Task: estimate the r²SCAN shifted to the HSE06 gap result for Bi2PdO4 [P4/ncc].
Answer: refractive index at 589 nm (E ⊥ c) 2.52 and refractive index n in the crystallographic c direction at λ = 589 nm 2.57

Task: estimate the r²SCAN+rVV10 result for Hg$_{2}$TlLiS$_{4}$ [No. 121].
Answer: bulk-to-shear modulus ratio 3.60, longitudinal sound velocity v$_{L}$ 3.23 km s⁻¹, v$_{t}$ 1.45 km s⁻¹, Debye sound velocity v$_{D}$ 1.64 km s⁻¹, characteristic Debye temperature Θ 168 K and κ$_{min}$ 0.41 W/mK

Task: estimate the r2SCAN result for PtPd$_{4}$Ni [No. 12].
Answer: Fermi-level density of states g(E$_{F}$) in the presence of SOC 1.06 per eV per atom

Task: estimate the r²SCAN+rVV10 result for C$_{15}$H$_{14}$N$_{4}$O$_{4}$ [No. 2].
Answer: hole effective mass m$_{h}$* at 3° from [010] 2.1 m0 and m$_{h}$* (14° from c) 6.0 m0

Q: What does r2SCAN give for Ga$_{2}$Ag$_{2}$Se$_{3}$S [No. 5]?
A: The bulk-to-shear modulus ratio is 2.91, the longitudinal sound velocity v$_{L}$ is 3.73 km s⁻¹, the v$_{t}$ is 1.81 km s⁻¹, the Debye sound velocity v$_{D}$ is 2.04 km s⁻¹, the characteristic Debye temperature Θ is 211 K and the κ$_{min}$ is 0.49 W/mK.

Task: estimate the r²SCAN+rVV10 result for C$_{12}$H$_{12}$Dy$_{2}$N$_{2}$O$_{16}$ [No. 2].
Answer: number of electrons in occupied 2p states per N atom 3.1, normalized first moment of the occupied N 2p projected density of states about the VBM -4.54 eV, number of electrons in occupied 1s states per H atom 0.5, normalized first moment of the occupied H 1s projected density of states about the VBM -5.36 eV, number of electrons in occupied 5d states per Dy atom 1.2 and normalized first moment of the occupied Dy 5d projected density of states about the VBM -4.26 eV

Q: What does r²SCAN shifted to the HSE06 gap give for CsAl(SO$_{4}$)$_{2}$ (caesium aluminium sulfate) [No. 164]?
A: The refractive index at 589 nm (E ⊥ c) is 1.54 and the refractive index n in the crystallographic c direction at λ = 589 nm is 1.55.

Task: estimate the r2SCAN result for Zr2TaIn [P4/mmm].
Answer: unscreened Drude plasma energy 4.23 eV, lowest unscreened intraband plasma energy over electric-field directions 2.70 eV, lowest plasmon frequency 16.82 eV, solar energy absorption of an opaque layer 46 %, visible light transmittance of a 10 nm film 24 % and width of the hyperbolic region 0.00 eV